Computed values

In4 Mg1 Sr2 Zn3 (space group P-4m2) by r2SCAN => elastic stiffness C11 72.1 GPa, elastic stiffness C12 25.4 GPa, elastic stiffness C13 41.1 GPa, elastic stiffness C33 68.6 GPa, elastic stiffness C44 30.0 GPa, elastic stiffness C66 28.5 GPa